Calculated properties

interstitial O near the interface of amorphous Al2O3 on amorphous InGa3Zn2O8 (1.6 Å into the amorphous InGa3Zn2O8 from interface 2, bonded to 1 O at charge +2, bonded to 2 Ga + 1 Zn at charge -2) was studied in HSE (remark: one site in one model), where its net spin moment, q = -2 equals 0.00 Bohr magnetons, its shortest bond length of the O atom, to Ga, charge state -2 equals 1.884 angstrom and its IAO partial charge on O (charge state -2) equals -1.01 e. an interstitial H defect in the near-interface region of a SiO2/4H-SiC(1-100) stack (0.9 Å deep in the amorphous SiO2 measured from interface #1, number of O bonds 1 for charge +1 e and 1 for charge -1 e) was studied in HSE (remark: one site in one model; the H stays a proton, with its electrons on the stack's own atoms), where its net spin moment, q = -1 equals 0.00 Bohr magnetons, its shortest bond length of the H atom, to O, charge state -1 equals 0.981 angstrom and its IAO partial charge on H (charge state -1) equals 0.37 e. Within HSE, near-interface N_O with added F in a-SiO2/a-InGaZnO4 (model 2) (d_int = 1.5 Å (in a-InGaZnO4, from interface #1)) (remark: one site in one model) is found to have a net spin moment, q = +3 of 1 Bohr magnetons and a maximum on-site spin moment from Hirshfeld partitioning, on N, charge state +3 of 0.46 Bohr magnetons. Within HSE, a Si dangling bond (backed by three Si, a centre of the Pb family) near the interface of SiO2 on (110) silicon (located in Si, interface 2 at a distance of 0.8 Å) (remark: one site in one model) is found to have a net spin moment, q = +1 of 0.00 Bohr magnetons, a length of the shortest bond formed by the Si atom, with Si, in the +1 charge state of 2.315 angstrom and an IAO partial charge on Si (charge state +1) of 0.15 e. an O vacancy with added NH near the interface of amorphous HfO2 on amorphous In2O3 (1.0 Å into the amorphous HfO2 from interface 1) was studied in HSE (remark: one site in one model; the passivant doesn't stay bonded at the defect; its depth differs with its charge), where its net spin moment, q = +4 equals 2 Bohr magnetons and its maximum on-site spin moment from Hirshfeld partitioning, on N, charge state +4 equals 0.98 Bohr magnetons. a-Al2O3/a-SiO2 interface with a nearby oxygen vacancy (interface 1, depth 0.6 Å into a-Al2O3, CN(Al) = 1, CN(Si) = 1) was studied in HSE (remark: one site in one model), where its net spin moment, q = +1 equals 1 Bohr magnetons, its closest Si···Al approach across the vacancy at charge state +1 equals 3.27 angstrom and its maximum on-site spin moment from Hirshfeld partitioning, on Si, charge state +1 equals 0.59 Bohr magnetons. a-Al2O3/a-InGaZnO4 interface with a nearby oxygen vacancy (interface 2, depth 0.4 Å into a-Al2O3, CN(Al) = 2, CN(In) = 2) was studied in HSE (remark: one site in one model), where its net spin moment, q = 0 equals 0.00 Bohr magnetons and its closest Al···In approach across the vacancy at charge state 0 equals 2.87 angstrom. Within HSE, Ti on W's site beside O on Se's site in free-standing monolayer 2H-WSe2 (remark: the spin is unsure; such sites, shapes and spins missed their lab check) is found to have a total spin moment, charge state +1 of 1 Bohr magnetons.